DFT results

According to DFT (PBEsol), a neutral Y-on-Sn antisite (site 2 of 2) in Y8Sn5Bi [I-4] (28-atom cell, from the pure elements) has a formation energy E_f of 3.7 eV.
According to MACE-MPA-0 (machine-learned potential), a neutral S vacancy (next to 1 Sn and 2 Zr) in SnZr2MoS8 [C2/m] (24-atom cell, from the pure elements) has a formation energy E_f of 1.4 eV.
At the DFT (r2SCAN) level, the neutral point defect V_Ti in Ti2MoRh9 [P4/mmm, no. 123] (48-atom simulation cell, with respect to the elemental phases) shows a formation energy E_f of 4.8 eV.
According to DFT (r2SCAN), the neutral point defect V_Al (next to 1 As and 3 P) in In2AlP2As [Cm, no. 8] (36-atom simulation cell, with respect to the elemental phases) has a formation energy E_f of 4.1 eV.
According to hybrid DFT (HSE06), the neutral point defect V_Sr (site 1 of 3) in ordered Sr4.5Ca0.5Si3 [C2/m, no. 12] (32-atom simulation cell, with respect to the elemental phases) (remark: doubtful: it includes the strain energy of another functional's geometry) has a formation energy E_f of 1.6 eV.
At the DFT (r2SCAN) level, the neutral point defect Ba_Sr in BaSr2S3 [P-3m1, no. 164] (24-atom simulation cell, with respect to the elemental phases) shows a formation energy E_f of 0.2 eV.
According to r2SCAN+D3(BJ), the neutral point defect F_i in LuF3 [Pm-3m, no. 221] (Lu-rich environment, 32 atoms per supercell) (remark: doubtful: it includes the strain energy of another functional's geometry) has a formation energy E_f of 6.1 eV.
According to DFT (PBEsol), the neutral point defect V_Pd (8-fold site) in ordered Hf1.5Ti0.5Pd [P4mm, no. 99] (24-atom simulation cell, with respect to the elemental phases) has a formation energy E_f of 2.5 eV.
According to DFT (PBEsol), the neutral point defect Pd_Bi (site 2 of 2) in CrPd12Bi3 [P4/mmm, no. 123] (32-atom simulation cell, with respect to the elemental phases) has a formation energy E_f of 0.8 eV.
According to PET-OMAD-S+D3(BJ) (machine-learned potential), the neutral point defect V_Se (site 5 of 5) in Ga8TeSe5S2 [P3m1, no. 156] (48-atom simulation cell, with respect to the elemental phases) has a formation energy E_f of 2.7 eV.
At the DFT (PBEsol) level, the neutral point defect V_Zn (13-fold site) in Au2CuZn4 [R-3m, no. 166] (28-atom simulation cell, with respect to the elemental phases) shows a formation energy E_f of 0.9 eV.
According to MACE-MPA-0 (machine-learned potential), the neutral point defect V_In (next to 2 As and 2 P) in In5N2PAs2 [Imm2, no. 44] (30-atom simulation cell, with respect to the elemental phases) has a formation energy E_f of 2.5 eV.
According to AM05, the neutral point defect V_Au in Au2Cu2Sn [P4/mbm, no. 127] (30-atom simulation cell, with respect to the elemental phases) (remark: doubtful: it includes the strain energy of another functional's geometry) has a formation energy E_f of 1.6 eV.
According to DFT (PBEsol), the neutral point defect O_i in monazite-type CaSO4 [P2_1/c, no. 14] (24-atom simulation cell, with respect to the elemental phases) has a formation energy E_f of 2.5 eV.
According to mBEEF, a neutral P vacancy (next to 4 Sc, 4 Ti and 1 Zr) in ScZrTi2P2 [I4mm] (30-atom cell, from the pure elements) (remark: doubtful: it includes the strain energy of another functional's geometry) has a formation energy E_f of 4.8 eV.
At the DFT (PBEsol) level, a neutral Hg vacancy (site 1 of 4) in Hg2ZnSTe2 [Cm] (36-atom cell, from the pure elements) shows a formation energy E_f of 0.8 eV.
At the vdW-DF-C09 level, the neutral point defect V_Pb in Sc2Pd2Pb [P4/mbm, no. 127] (30-atom simulation cell, with respect to the elemental phases) (remark: doubtful: it includes the strain energy of another functional's geometry) shows a formation energy E_f of 2.5 eV.
According to PET-OMat-S (machine-learned potential), the neutral point defect V_Ta (site 1 of 2) in a sheet of Ta2W2MoS10 (30-atom simulation cell, with respect to the elemental phases) has a formation energy E_f of 6.1 eV.
According to DFT (PBEsol), a neutral O vacancy (3-fold site) in Al2O3 [Cm] (30-atom cell, O-rich) has a formation energy E_f of 6.7 eV.
At the SevenNet-l3i5+D3(BJ) (machine-learned potential) level, the neutral point defect V_Zn (site 2 of 2) in BeZn3S2Se2 [Cmm2, no. 35] (32-atom simulation cell, with respect to the elemental phases) shows a formation energy E_f of 3.3 eV.
At the hybrid DFT (HSE06) level, the neutral point defect O_i in AuSnSb2 [I-42d, no. 122] (32-atom simulation cell, with respect to the elemental phases) (remark: doubtful: it includes the strain energy of another functional's geometry) shows a formation energy E_f of -1.3 eV.
According to DFT (LDA), the neutral point defect Sn_Te (5-fold site) in Cs2PbSn2Te4 [C2/m, no. 12] (27-atom simulation cell, with respect to the elemental phases) (remark: doubtful: it includes the strain energy of another functional's geometry) has a formation energy E_f of 2.2 eV.
According to DFT (r2SCAN), the neutral point defect V_Fe in CaFeOSe [Pnma, no. 62] (32-atom simulation cell, with respect to the elemental phases) has a formation energy E_f of 0.9 eV.
According to hybrid DFT (HSE06), the neutral point defect B_i in Ca3Pd2 [P4/mbm, no. 127] (Ca-rich environment, 30 atoms per supercell) (remark: doubtful: it includes the strain energy of another functional's geometry) has a formation energy E_f of 1.6 eV.
According to MACE-MPA-0 (machine-learned potential), a neutral He interstitial in LuBiO4 [C2/c] (24-atom cell, from the pure elements) has a formation energy E_f of 0.3 eV.
At the optB88-vdW level, a neutral Sn vacancy in Ba3PbSn2O9 [P-3m1] (30-atom cell, from the pure elements) (remark: doubtful: it includes the strain energy of another functional's geometry) shows a formation energy E_f of 11.1 eV.
According to DFT (r2SCAN), the neutral point defect V_Ra in RaThN2 [P6_3/mmc, no. 194] (32-atom simulation cell, with respect to the elemental phases) has a formation energy E_f of 3.2 eV.
At the mBEEF level, the neutral point defect v_B (4-fold site) in VB3 [R-3m, no. 166] (V-rich environment, 32 atoms per supercell) (remark: doubtful: it includes the strain energy of another functional's geometry) shows a formation energy E_f of 1.5 eV.
At the DFT (LDA) level, a neutral Se interstitial in Cd5Zn3Se2Te6 [R3m] (48-atom cell, from the pure elements) (remark: doubtful: it includes the strain energy of another functional's geometry) shows a formation energy E_f of 0.5 eV.
At the vdW-DF3-opt2 level, the neutral point defect Sn_i in KNaSn2Cl6 [R3, no. 146] (30-atom simulation cell, with respect to the elemental phases) shows a formation energy E_f of 1.3 eV.
According to TM, the neutral point defect Al_Pt in Co2PtNiAl4 [R-3m, no. 166] (32-atom simulation cell, with respect to the elemental phases) (remark: doubtful: it includes the strain energy of another functional's geometry) has a formation energy E_f of 2.4 eV.
At the MACE-MPA-0 (machine-learned potential) level, the neutral point defect V_Y (next to 6 S) in Cs2Y2S3Te [P3m1, no. 156] (32-atom simulation cell, with respect to the elemental phases) shows a formation energy E_f of 8.3 eV.